Calculated properties

vertical HfSe2/PbI2 heterostructure of monolayers / r2SCAN+rVV10 / binding energy per unit area 10.47 meV/Å² / interlayer distance 3.606 angstrom / interfacial dipole step ΔV 0.067 eV
HfNi2Ga on β-Ga2O3(-201) / r2SCAN meta-GGA / interfacial energy -0.58 J/m2
OsB2 in contact with β-Ga2O3(001) / r2SCAN with HSE06 band edges (remark: this method failed its lab check) / φBn 0.75 eV / φBp 3.43 eV
single-layer WS2 on a PtTe2 electrode / r2SCAN+rVV10 with HSE06 band edges (remark: this method failed a lab check: a barrier's change between two contacts, against spectra) / φBn 0.627 eV / φBp 1.439 eV
amorphous Al0.8Ti0.2O1.6 on GaN / dielectric-dependent PBE0 (remark: a learned potential made the glass) / calculated insulator bandgap Eg 6.312 eV
KNbO3/SrZr0.5Hf0.5O3 on NdScO3(001) / a dielectric-dependent hybrid with spin–orbit coupling / hole barrier from KNbO3 into SrZr0.5Hf0.5O3 0.540 eV / calculated band gap of KNbO3 2.856 eV / calculated band gap of SrZr0.5Hf0.5O3 6.088 eV
HfSi in contact with Si(111), with interfacial As / r2SCAN meta-GGA / interfacial energy 0.83 J/m2
cubic InP(111)B covered by orthorhombic PbBr2(001) / r2SCAN+rVV10 / work of separation W_sep 0.44 J/m2 / shortest distance across the interface 2.59 angstrom / interface dipole barrier -0.57 eV
hexagonal MoN(11-20) contact to tetragonal MnF2(101) / r2SCAN+rVV10 with HSE06 band edges (remark: this method failed a lab check: a barrier's change between two metals on one substrate) / φBn 2.09 eV / φBp 2.73 eV
Fm-3m Co2FeAl(110) on F-43m AgI(110) / r2SCAN+rVV10 with HSE06 band edges (remark: this method failed a lab check: a barrier's change between two metals on one substrate) / φBn 0.71 eV / φBp 1.56 eV
tetragonal BaTiO3(100) covered by orthorhombic AuSn4(010) / r2SCAN+rVV10 (remark: this method failed a lab check: work of separation) / work of separation W_sep 0.66 J/m2
V2B3 on N-terminated diamond(110) / r2SCAN with HSE06 band edges (remark: this method failed its lab check) / φBn 2.94 eV / φBp 2.36 eV
cubic Na2Se(111)/orthorhombic Si2CN4(100) heterostructure / r2SCAN+rVV10 with HSE06 band edges / hole barrier from Na2Se into Si2CN4 0.64 eV / electron barrier from Si2CN4 into Na2Se -2.18 eV
In(101) on Si3N4(0001) (β-silicon nitride structure) / r2SCAN+rVV10 / interfacial distance 2.32 angstrom
ErAs in contact with Ge(111) / r2SCAN with HSE06 band edges (remark: this method failed its lab check; 4f levels left out) / φBn 0.02 eV / φBp 0.64 eV
hexagonal NiSb(10-11) contact to tetragonal SrHCl(001) / r2SCAN+rVV10 with HSE06 band edges (remark: this method failed a lab check: a barrier's change between two metals on one substrate) / φBn 1.98 eV / φBp 3.06 eV